First-principles data

Calculations on Ni4 Te1 Zr1 (F-43m, #216) with r²SCAN yield a ΔE_f of -0.19 eV per atom.

Calculations on Cs3 Cu1 O5 Rh1 (C2/m, #12) with GGA-PBEsol yield a volume per atom of 23.8 Å3/atom.